Computed values

Q: What does r2SCAN give for a Zn atom (bonded to 3 O; 2.40 Å from the defect) at an O vacancy holding two H (charge +2; as one H on metal and a hydroxyl; the missing O was bonded to 2 In and 1 Ga; nearest metals Ga at 1.7 Å, In at 2.0 Å, In at 2.3 Å, In at 3.6 Å and Zn at 4.6 Å) in underdense amorphous InGaZnO4 of density 4.75 g/cm³ (remark: not checked against measurements; a learned potential made the glass; without the cell's charged background, about 0.2 eV higher per unit of positive charge; with the core hole its sign may differ)?
A: The initial-state Zn 1s binding-energy shift (relative to its element's mean in the defect-free film) is 0.67 eV and the initial-state Zn 1s binding-energy shift (relative to the same atom without the defect) is 0.43 eV.

Task: estimate the rev-vdW-DF2 result for the band of the O-H stretch of OH bonded to Si (2 modes per cell) at the reacting site before the step O-H* + SiH2I2 → O-SiH2I* + HI on SiO2(101) (α-cristobalite, 4.9 single silanols/nm²) (1.6 nm² supercell) (remark: not checked against measurements).
Answer: infrared intensity (per cell, field normal to the surface) 6.0 km/mol